Computed values

r²SCAN+rVV10 gives cubic Rb$_2$Te(111) with a W(111) [Im$\bar{3}$m] overlayer a shortest distance across of 2.75 Å and an interface dipole of 3.23 eV.